Simulation summary

| Compound | Space group | Case | Functional | Isotropic HFCC for ¹³C [MHz] | b(¹³C) (where A∥ = a + 2b) [MHz] | net spin within the atom's Voronoi cell [electrons] |
|---|---|---|---|---|---|---|
| 4H-SiC | P63mc | interstitial C next to interstitial O, 4H polytype, charge -1, spin 1/2, about Cs symmetry, nucleus: C with 1 C at 1.41 Å, 1 O at 1.42 Å and 2 Si at 1.83 to 1.84 Å, part of the defect, 1.41 Å from the atom with the most spin | PBEsol on HSE06 geometries | -7.97 | 9.49 | 0.078 |